DFT results

compound & case & theory & remark & initial-state zinc 1s core-electron binding energy minus its mean value in the film without defects [eV] & Zn 1s binding energy shift in the initial-state approximation, relative to the same atom without the defect [eV] \\
\hline
a-InGaZnO4 model prepared by cooling at 270 K/ps & Zn atom (bonded to 4 O and 1 H; to 4 O without the defect; 1.93 Å from the defect) at an O vacancy holding one H (charge -1; as H on metal; the missing O was bonded to 2 In, 1 Ga and 1 Zn; nearest metals Ga at 1.8 Å, Zn at 1.9 Å, In at 2.3 Å, In at 3.5 Å and In at 3.6 Å) & DFT (r2SCAN) & not checked against measurements; a learned potential made the glass; metals trap two of the electrons, and in HSE06 such forms are almost never as stable as charge +1; includes a lasting rearrangement of the glass; without the cell's charged background, about 0.2 eV higher per unit of positive charge; with the core hole its sign may differ & 0.20 & 0.15 \\